Computed values

Task: estimate the RPA@r2SCAN result for La2SeSF2 (Imm2, orthorhombic).
Answer: excess enthalpy over a mechanical mixture of P-6m2 LaSF and P-6m2 LaSeF 9.223 meV per atom